DFT results

rev-vdW-DF2 predicts that a single hydrogen adatom on bare TiN(111) ending in Ti (remark: the program warned about an electronic state) has a shortest adatom–Ti bond length at the global-minimum site of 1.98 angstrom, an elevation above the unadsorbed surface's outermost atom at the energetically lowest site of 1.00 angstrom, a Bader charge in the ground-state adsorption site of -0.68 e and an abs(m_s) of the adatom from Hirshfeld partitioning, lowest-energy adsorption site of 0.02 Bohr magnetons.

PBEsol gives one adsorbed Ru atom on a (0001)-oriented Ti substrate compressed by 1.5% along both in-plane directions (remark: the program warned about an electronic state) a shortest adatom–Ti bond length at the global-minimum site of 2.32 angstrom, an elevation above the unadsorbed surface's outermost atom at the energetically lowest site of 1.53 angstrom and an abs(m_s) of the adatom from Hirshfeld partitioning, lowest-energy adsorption site of 0.01 Bohr magnetons.